Crystal, Symmetry, Case, Functional, Remark, EA [eV]
cubic Sr2Si, Fm-3m, "(331) surface, ending in Sr over Si, from the bulk band edges", HSE06, -, 2.35
(10-11)-oriented Sr3Cr2MoO9 surface, No. 164, "SrO termination above CrO2, SrO and MoO2, from the bulk band edges", HSE06, -, 2.81
(001)-oriented C2H6CdO6 surface, No. 14, "HO termination above half a layer of H, H and CO, from the bulk band edges", r2SCAN+rVV10, -, 1.99
MnSnF4, P-1, "(1-11) surface, ending in F over F and F, from the bulk band edges", r2SCAN+U, -, 3.10
NaS2, I-42d, "(001) surface, ending in Na over 2 S and 2 S, from the bulk band edges", HSE06, -, 1.94
(011)-oriented Pd3(AsO4)2 surface, No. 2, "Pd termination above 2 O, from the bulk band edges", r2SCAN, -, 5.70
(001)-oriented InTiVF6 surface, No. 15, "half a layer of In termination above 3 F, from the bulk band edges", r2SCAN+U, -, 2.73
(0001)-oriented Y6TeO12 surface, No. 148, "3 O termination above 3 O and 3 Y, from the bulk band edges", HSE06, -, 2.49
(001)-oriented SnGe2Si surface, No. 122, "SnSi termination above 2 Ge, from the bulk band edges", HSE06, -, 3.65
Li2CaGeO4, I-42m, "(100) surface, ending in 2 O over Li2CaGe, from the bulk band edges", HSE06, -, 2.65
MgGaVO4, Imma, "(101) surface, ending in half a plane of O over MgV2, from the bulk band edges", r2SCAN+U, -, 4.35
Al2SiTe, I-42d, "(110) surface, ending in Al over SiTe, from the bulk band edges", HSE06, -, 3.75
(100)-oriented C30H28Co2N6O10 surface, No. 2, "H (out of CH2) termination above HO (out of C2H3O), O, H (out of CoHO), CoO (out of CoHO), CH, H, CHNO, CN, CH, C2H2 (out of C2H3O), C, C, CHNO, CH2, CH (out of CH2) and 2 C, from the bulk band edges", HSE06, -, 2.05
(001)-oriented Ba2MnTaO6 surface, No. 139, "half a layer of Ba termination above O, from the bulk band edges", r2SCAN+U, -, 2.57
(10-12)-oriented ZnNiPdF6 surface, No. 163, "2 F termination above 2 F and ZnNi, from the bulk band edges", HSE06, -, 4.71
(102)-oriented BaNd2CoS5 surface, No. 140, "Nd termination above S, from the bulk band edges", HSE06, 4f levels left out, 3.22
(013)-oriented ZnIn3AsTe4 surface, No. 1, "Te termination above ZnIn2AsTe, from the bulk band edges", HSE06, -, 4.15
cinnabar-type HgSe, P3221, "(11-20) surface, ending in Se over 2 Hg, from the bulk band edges", HSE06, -, 4.69
(01-111)-oriented LiNbO2 surface, No. 160, "O termination above Li, from the bulk band edges", r2SCAN, -, 1.43
(111)-oriented Sr(NO3)2 surface, No. 205, "3 O termination above 3 O and 3 N, from the bulk band edges", r2SCAN, -, 4.42
(110)-oriented Gd3Y13O24 surface, No. 5, "YO3 termination above 2 Y, from the bulk band edges", HSE06, -, 0.21
rhombohedral K2Sn2O3, R-3m, "(0001) surface, ending in half a plane of K over Sn, from the bulk band edges", r2SCAN, -, 1.21
Cu2InAlTe4, I-4, "(101) surface, ending in Te over Al, from the bulk band edges", r2SCAN+rVV10, -, 4.00
(111)-oriented SrCa2SnTe4 surface, No. 10, "SrCa2SnTe4 termination above SrCa2SnTe4, from the bulk band edges", r2SCAN+rVV10, -, 2.57